We ran LDA on PBEsol geometries on amorphous CoSi2 (melt-quenched) (remark: not fully relaxed; a learned potential made the glass) and found that its D(E_F) is 0.35 states/(eV atom) and its energy above the Fm-3m crystal is 0.292 eV/atom.
We ran RPBE on rescaled r2SCAN geometries on an unsupported 1.36-nm-thick nanosheet with (110) faces, made of molybdenum disilicide (#139) (number of atomic layers N = 6) and found that its electronic density of states at the Fermi energy, N(E_F) is 0.335 states/(eV atom).
We ran r2SCAN on PBEsol geometries on atomic site-swapping disorder in palladium silicide (#189) (LRO parameter 0.90, ordered = 1, random = 0) (remark: a cell changed shape, which a film might not allow) and found that its electronic density of states at the Fermi energy, N(E_F) is 0.21 states/(eV atom) and its energy per atom relative to the perfect crystal is 0.070 eV/atom.
When an unsupported 0.43-nm-thick nanosheet with (112) faces, made of tantalum phosphide (#109) (thickness: 4 atomic layers, surfaces: nonequivalent, top termination: Ta) is calculated with PBEsol + non-self-consistent spin-orbit coupling on rescaled r2SCAN geometries, the electronic density of states at the Fermi energy, N(E_F) is 0.112 states/(eV atom).